Compound	Theory	Result
cubic CsCl (110) with a tetragonal GeO2 (110) overlayer	r2SCAN+rVV10	work of separation 0.472 J/m²; shortest distance across 2.32 Å; interface dipole 2.20 eV
ZrSiSe/ML PdSe2 junction	r2SCAN+rVV10	unrelaxed work of separation 0.279 J/m²; spacing 3.16 Å; work function of the contact 4.91 eV; change of vacuum level on adding the sheet 0.0717 eV